Simulation summary

## Fe2NiPd3Pt2 [Amm2, orthorhombic]
r²SCAN results
density of electronic states g(E) within roughly 0.2 eV on either side of the Fermi level: 0.820 states/eV per atom
spin polarisation of the electronic states near the Fermi level: -54.64 %
largest atomic spin magnetic moment: 3.245 Bohr magnetons

## AlCu2Rh2Ti3 [Pmm2, orthorhombic], +1.6% biaxial strain in the (001) plane
LDA results
density of electronic states g(E) within roughly 0.2 eV on either side of the Fermi level: 0.932 states/eV per atom